Q: What does r²SCAN give for PtPd3Ge4 (Pm, #6)?
A: The Pt–neighbour distance averaged over the 10 closest atoms is 2.742 angstrom and the Pd–neighbour distance averaged over the 10 closest atoms is 2.743 angstrom.